[ωB97M-V//r2SCAN+rVV10] ZrCp(NMe2)3 adsorbed on bare rutile TiO2(110), coverage 0.87 per nm², intact (remark: not checked against measurements; depends on the slab's thickness; at best metastable, as a reacted form is lower in r2SCAN+rVV10): binding energy to the surface (negative if bound) = -1.68 eV
[ωB97M-V//r2SCAN+rVV10] EtOH adsorbed on amorphous Al2O3 with 7.2 F per nm², coverage 0.90 per nm², intact (remark: not checked against measurements; one small patch, and a learned potential made the glass; the surface is metastable, as it has a lower form): binding energy to the surface (negative if bound) = -1.70 eV
[r2SCAN+rVV10//rev-vdW-DF2] CO2 adsorbed on Mo(110) precovered with 10.7 O per nm², 1.12 nm² cell (remark: the same calculation in rev-vdW-DF2 missed its lab check on clean surfaces; the layer has a lower arrangement that the search missed): ΔE_ads (negative for stable adsorption) = -0.57 eV, E_ads − E_ads(clean surface), positive if weaker = 1.20 eV
[rev-vdW-DF2] BH3* on Ru(10-15) (remark: this method missed its lab check): ΔE_ads (negative for stable adsorption) = -2.91 eV
[ωB97M-V//r2SCAN+rVV10] HfCl4 adsorbed on zinc-blende ZnS(110), with one H2S for each top Zn, a third of them split into SH and H, coverage 0.82 per nm², intact (remark: not checked against measurements; at best metastable, as a reacted form is lower in r2SCAN+rVV10): binding energy to the surface (negative if bound) = -1.08 eV
[RPA@PBEsol//r2SCAN+rVV10] atomic O adsorbed on Si0.5Ge0.5(100)-(2×1), with one H on each dimer atom, coverage 0.82 per nm² (remark: not checked against measurements; one random arrangement of the alloy; a bond of the surface opens): binding energy to the surface (negative if bound) = -5.99 eV
[rev-vdW-DF2] NbF3 adsorbed on Si-terminated NbSi2(10-12) (remark: this method missed its lab check; the surface itself rearranges; some starts fell apart, so it may be short-lived): ΔE_ads (negative for stable adsorption) = -3.48 eV, formation energy w.r.t. Nb(s) + HF(g) + H2(g) = -3.84 eV
[vdW-DF2] bis(N,N'-diisopropylacetamidinato)manganese adsorbed on bare Cu(111), coverage 0.67 per nm², intact (remark: the same calculation in r2SCAN+rVV10 missed its lab check; partly dissociated, with a bond stretched by over 18%): binding energy to the surface (negative if bound) = -0.65 eV